When Sn2SiGe3 (Cm) (+0.5% uniaxial strain along [010]) is calculated with LDA, the density of states within about 0.4 eV of the Fermi energy is 0.105 states/eV per atom. When ZnSe (zinc monoselenide) (P4/nmm) is calculated with PBE+D3(BJ), the computed E_gap is 1.56 eV. As measured, ZnSe (zincblende, F-43m) has a band gap of 2.67 eV. When VMoN₂ (P3m1) (P3m1 order with 19% unlike pairs) is calculated with PBE, the heat of formation is -0.84 eV atom⁻¹. When TiCo₂Al (P4/mmm) (-0.8% uniaxial strain along [001]) is calculated with LDA, the lowest q = 0 optical phonon frequency ν_opt (minus sign if imaginary) is 202.1 cm-1. We ran PET-OMat-S (machine-learned potential) on LiAgAuSn (F-43m) and found that its elastic stiffness coefficient c11 is 68.29 GPa, its elastic stiffness coefficient c12 is 74.72 GPa and its elastic stiffness coefficient c44 is 40.14 GPa. When HfNi6Al (P4/mmm) is calculated with r²SCAN (remark: doubtful: it includes the strain energy of another functional's geometry), the heat of formation is -0.47 eV atom⁻¹. When Mg₂SnSiN₄ (I-4) is calculated with GW (G₀W₀@PBE), the computed E_gap is 3.62 eV. When MoWRh3Co3 (P-4m2) is calculated with SevenNet-0 (machine-learned potential), the lowest q = 0 optical phonon frequency ν_opt (minus sign if imaginary) is 71.05 cm-1. We ran r2SCAN+rVV10 on MoSeTe (P-6m2) (remark: doubtful: it includes the strain energy of another functional's geometry) and found that its heat of formation is -0.48 eV atom⁻¹. We ran LDA+U on Pb₂CuZnO₄ (P4/mmm) and found that its density of states within about 0.2 eV of the Fermi energy is 0.103 states/eV per atom. We ran PBEsol on TlAlSb₂ (P-4m2) (+1.5% shear strain between [100] and [001]) and found that its lowest q = 0 optical phonon frequency ν_opt (minus sign if imaginary) is 34.40 cm-1. When ordered W₀.₇₅Mo₀.₂₅Se₂ (Pm) is calculated with LDA (remark: doubtful: it includes the strain energy of another functional's geometry), the heat of formation is -0.52 eV atom⁻¹. We ran r²SCAN on pyrite-type magnesium ditelluride (+1.5% biaxial strain in the (111) plane) and found that its m_h* (harmonic average over directions) is 0.590 mₑ, its ΔE vs. the undeformed cell is 3.404 meV atom⁻¹ and its average in-plane stress (tensile positive) is 1.227 GPa. When Sn (elemental tin) (Immm) (at 1 GPa) is calculated with PBE, the density is 7.195 g/cm^3, the average distance from each atom to its closest neighbor is 3.356 Å and the mean bond length between the Sn site and its 12 nearest neighbours is 3.384 Å. As measured, Sn (white, tetragonal, I41/amd) at ambient pressure has a density of 7.31 g/cm³ (298 K). We ran PBE on TaVSe₅ (I4mm) (at 0.5 GPa) and found that its unit-cell edge length a is 6.653 Å, its lattice parameter c is 11.77 Å, its density is 3.995 g/cm^3, its average distance from each atom to its closest neighbor is 2.361 Å, its minimum first-shell distance around Se is 2.322 Å and its d_max from Se to its first coordination shell is 2.475 Å. When SnSi4Ge5 (Imm2) is calculated with PET-OMAD-S (machine-learned potential), the bulk elastic modulus is 70 GPa.